compound  symmetry  case  functional  remark  result
YAg2GaS4  P1  Ag vacancy, site 1a at 0.22 0.94 0.44, in the growth that favours it most  r2SCAN with HSE06 band edges  further charges may be stable  energy of formation for net charge +1 with the electron chemical potential at the VBM 1.02 eV; energy of formation for net charge 0 with the electron chemical potential at the VBM 0.44 eV; energy of formation for net charge -1 with the electron chemical potential at the VBM 1.00 eV
ThK$_2$SeS$_2$  C2/m  F atom occupying a S lattice site, growth conditions giving the lowest defect formation energy  r2SCAN+rVV10 with HSE06 band edges  further charges may be stable  energy of formation for net charge +1 with the electron chemical potential at the VBM -2.11 eV; energy of formation for net charge 0 with the electron chemical potential at the VBM 1.04 eV
ordered CuBSe$_{0.5}$S$_{1.5}$  C2  Mg atom occupying a Cu lattice site, growth conditions giving the lowest defect formation energy  r2SCAN with HSE06 band edges  -  energy of formation for net charge +1 with the electron chemical potential at the VBM 0.46 eV; energy of formation for net charge -1 with the electron chemical potential at the VBM 4.72 eV
LaGaOS2  Pbcm  Mg on La's site, in the growth that favours it most  r2SCAN with HSE06 band edges  -  energy of formation for net charge +1 with the electron chemical potential at the VBM 0.98 eV; energy of formation for net charge -1 with the electron chemical potential at the VBM 2.60 eV